HSE06 predicts that a carbon substitutional on nitrogen paired with a boron vacancy (C(N)–V(B)) in BN [F-43m] (charge 0, spin 1, about C3v symmetry, nucleus: B with 4 N at 1.56 Å, 2.89 Å from the atom with the most spin, mean of 3 alike) has a ¹¹B nuclear quadrupole coupling eQV_zz/h of 0.01 MHz, a spin-up minus spin-down electron count in the atom's Voronoi cell of -0.002 electrons and a p contribution to the site's PAW-sphere spin magnetisation of -0.001 electrons.